Simulation summary

We ran Tersoff (force field) on monoclinic Si7C (Cm, #8) and found that its ΔE_mix vs. C2/m Si and C2/m C is -29.05 meV/atom.